DFT results

In3CuSb2Te2 [P-4m2] by HSEsol => theoretical band-gap energy 0.56 eV
chalcopyrite zinc silicon arsenide [I-42d] by AMSET without the carriers' screening of phonons (r2SCAN's bands fitted to HSE06's, with spin-orbit coupling) => μp at 900 K from AMSET 71 cm2/V·s, AMSET thermopower at 900 K for 10¹⁹ cm⁻³ hole doping 439 uV/K, AMSET hole mobility along the second-best axis at 900 K 68 cm2/V·s, 1/τ_POP (holes, pure crystal, 900 K) 43.3 per ps, Fröhlich scattering fraction for holes in the impurity-free crystal at 900 K 84 %, p-type conductivity at p = 10¹⁹ cm⁻³ and 900 K (AMSET) 82 S/cm
MgNi3Si2 [P63/mmc] by r2SCAN meta-GGA => theoretical band-gap energy 0.00 eV
Bi3NdS6 [P21/m] by r2SCAN+rVV10 (remark: 4f moments left out) => magnetic moment 0.00 Bohr magnetons per atom
TiNi6Ga [P4/mmm], (113) surface, no spin by DFT (PBEsol) => γ_surf 2.52 J/m2
BiTl2SbTe4 [P2/m] by r2SCAN+rVV10 => E_f -0.29 eV per atom
Zr2BN [Cmcm] by phonons alone in r2SCAN, at 300 K => r2SCAN electron mean free path at room temperature, including any spin-orbit correction 7.0 nm, phonon-limited electrical resistivity at room temperature (r2SCAN, including any spin-orbit correction) 31.73 micro-ohm cm
Ga2GeSe [I-42d] by HSE06 hybrid DFT => theoretical minimum direct energy gap 1.10 eV, D_calc 5.03 g/cm³, energy above the convex hull of competing phases -1 meV per atom
AgAlTe2 [I-42d] by Boltzmann equation in r2SCAN => coherence fraction κC/(κP + κC) at room temperature from r2SCAN BTE calculations 4.88 %, r2SCAN Boltzmann-transport lattice thermal conductivity anisotropy (highest/lowest direction) at room temperature 1.06, lattice thermal conductivity along the least conductive direction at room temperature (BTE, r2SCAN) 1.57 W/m-K, mean relative phonon linewidth at room temperature (BTE, r2SCAN) 2.55 %, lattice thermal conductivity (κxx + κyy + κzz)/3 at room temperature (r2SCAN, BTE) 1.64 W/m-K, r2SCAN orientationally averaged lattice thermal conductivity κ_lat for 20 nm grains at room temperature 0.615 W/m-K
Ti12Zr6O [R-3m] by r2SCAN with the coupling to phonons => electronic heat capacity coefficient calculated with r2SCAN, after any correction for spin-orbit interaction 61.90 mJ/(mol K²)
Zn2HgMgS4 [I-4], temperature: 300 by Boltzmann equation in r2SCAN => lattice thermal conductivity (κxx + κyy + κzz)/3 at room temperature (r2SCAN, BTE) 3.31 W/m-K, r2SCAN phonon thermal conductivity κph in the direction of poorest heat conduction at room temperature 2.98 W/m-K, lattice thermal conductivity anisotropy κ_max/κ_min at room temperature (r2SCAN) 1.17, mean relative phonon linewidth at room temperature (r2SCAN) 1.9 %, coherence fraction κC/(κP + κC) at room temperature from r2SCAN BTE calculations 3.00 %
Ba4Mg [I4/mmm] by r2SCAN+rVV10 => maximum local magnetic moment 0.22 μ_B, magnetic polarization J 0.00 T, absolute spin polarisation at the Fermi level 0.00 %, E(lowest non-FM order) − E(FM) -8 meV per magnetic atom
SnRhS [P21/c] by AMSET (on HSE06's bands) => electron drift mobility in the photodiode 24.4 cm2/V·s, μp in the photodiode 310.2 cm2/V·s
spinel LiTi2O4 [Fd-3m] by Meep, on r2SCAN => wire grid polarizer contrast ratio at 248 nm 13.9 dB, transmittance of the wire-grid polariser at a wavelength of 248 nm 60 %
MgCu2SiTe4 [I-42m] by HSE06 hybrid DFT => Δn at 248 nm (HSE06 bands) 0.496, refractive index n at 248 nm from the HSE06 band structure 2.74
baddeleyite-type NbON [P21/c] by r2SCAN+rVV10 => modulus of elasticity in shear 126 GPa, modulus of elasticity 328 GPa
dinickel nitride [P4/mmm] by r2SCAN, harmonic => r2SCAN frequency of the lowest optical mode at Γ (negative values denote imaginary frequencies) 211 cm⁻¹, r2SCAN maximum zone-center phonon frequency without the nonanalytic correction 730 cm⁻¹, lowest cell-doubling phonon frequency (r2SCAN, negative if imaginary) 74 cm⁻¹, r²SCAN minimum phonon frequency (negative if imaginary, otherwise set to 0) 0 cm⁻¹, highest lattice vibrational frequency from the r2SCAN meta-GGA 762 cm⁻¹, ⟨ωph⟩ (r2SCAN) 301 cm⁻¹
FeSi-type RuSi [P213] by Boltzmann equation in r2SCAN => coherence fraction κC/(κP + κC) at room temperature from r2SCAN BTE calculations 1.05 %, r2SCAN Boltzmann-transport lattice thermal conductivity anisotropy (highest/lowest direction) at room temperature 1.00, lattice thermal conductivity along the least conductive direction at room temperature (BTE, r2SCAN) 16.02 W/m-K, mean relative phonon linewidth at room temperature (r2SCAN) 0.7 %, Tr(κL)/3 (r2SCAN, T = 300 K) 16.02 W/m-K
ZnHf2C [Cmcm] by the Boltzmann equation for a metal (on r2SCAN's electron-phonon coupling, with PBEsol's spin-orbit correction) => r2SCAN electron mean free path at room temperature, including any spin-orbit correction 6.7 nm, resistivity due to electron-phonon scattering at room temperature 31.47 micro-ohm cm, r2SCAN resistivity of a square wire of width 8 nm at room temperature, including any spin-orbit correction 34.9 micro-ohm cm, τ_Drude (300 K, r2SCAN, SOC-corrected where applicable) 11.5 fs, resistivity anisotropy ρ_max/ρ_min (r2SCAN, with any spin-orbit correction) 2.23, electrical resistivity due to phonon scattering at room temperature in the direction of highest conductivity (r²SCAN plus any spin-orbit coupling correction) 24.20 micro-ohm cm
CaGeB2O6 [R-3] by Boltzmann equation in r2SCAN => coherence fraction κC/(κP + κC) at room temperature from r2SCAN BTE calculations 2.15 %, r2SCAN Boltzmann-transport lattice thermal conductivity anisotropy (highest/lowest direction) at room temperature 1.85, lattice thermal conductivity along the least conductive direction at room temperature (BTE, r2SCAN) 8.37 W/m-K, mean relative phonon linewidth at room temperature (r2SCAN) 1.1 %, lattice thermal conductivity (κxx + κyy + κzz)/3 at room temperature (r2SCAN, BTE) 13.09 W/m-K
Bi2MnY6 [P-62m] by r2SCAN+rVV10 => volume per atom 28.9 Å³/atom
Ta2Te3 [C2/m] by vdW-DF3-opt2 => D_calc 9.49 g/cm³, energy above the convex hull of competing phases -9 meV per atom, density of states at the Fermi energy 0.47 per eV per atom
In2ZnAg2S5 [C2221], (501) surface by r2SCAN meta-GGA => γ_surf 0.47 J/m2
PbGe3 [P-4m2] by r2SCAN+rVV10 => volume per atom 26.7 Å³/atom
A15 trimolybdenum silicide by r2SCAN, quasi-harmonic to first order => r²SCAN orientation-averaged coefficient of linear thermal expansion at room temperature 5.8 ×10⁻⁶ K⁻¹, mean linear CTE (300–1000 K, r2SCAN) 6.3 ×10⁻⁶ K⁻¹, thermodynamic Gruneisen parameter γth at room temperature from the r2SCAN meta-GGA 1.75, constant-volume thermal pressure coefficient at room temperature from the r2SCAN functional 4.53 MPa/K [lab value: linear thermal expansion coefficient = 6.98 10⁻⁶/K (A15, 298 to 1273 K)]
Kurrol's salt (NaPO3) [P21/c] by Meep, on r2SCAN with the gap of HSE06 => wire grid polarizer contrast ratio at 193 nm 0.1 dB, transmittance of the wire-grid polariser at a wavelength of 193 nm 97 %
KMg5Ga3 [Cmcm] by r2SCAN meta-GGA => modulus of elasticity in shear 16 GPa, modulus of elasticity 42 GPa
Cs2Te3 [Cmc21] by HSE06 hybrid DFT => theoretical minimum direct energy gap 1.30 eV, theoretical band gap with SOC 1.15 eV
Ni2AgTeO6 [P1] by r2SCAN+U => theoretical band-gap energy 0.24 eV
Ba2LaRuO6 [C2/m] by HSE06 hybrid DFT => theoretical band-gap energy 2.42 eV
IrTe2 [P-3m1] by r2SCAN meta-GGA => rms electron velocity at the Fermi level 6.48 10⁵ m/s, a-axis plasma frequency 5.49 eV, b-axis plasma energy ħω_p 5.49 eV, plasma energy along the c direction 4.04 eV, in-plane ⟨ωp⟩ (r2SCAN) 5.49 eV
Y3Si5 [P-62c] by r2SCAN meta-GGA => intermediate-to-maximum principal plasma frequency ratio 1, integrated solar absorptance A_sol of an optically flat surface 45 %, luminous transmittance in daylight (10 nm film) 21 %, plasmonic quality factor −ε1/ε2 at 633 nm 0.00, reflectance at 633 nm 57 %, polarization-dependent reflectance difference (633 nm) 4 points